Simulation summary

According to r2SCAN+rVV10 with HSE06 band edges, hexagonal Sr(10-11) deposited on β-SiB<sub>3</sub>(010) (remark: this method failed a lab check: a barrier's change between two metals on one substrate) has an electron injection barrier of 0.81 eV and a hole injection barrier of 1.38 eV.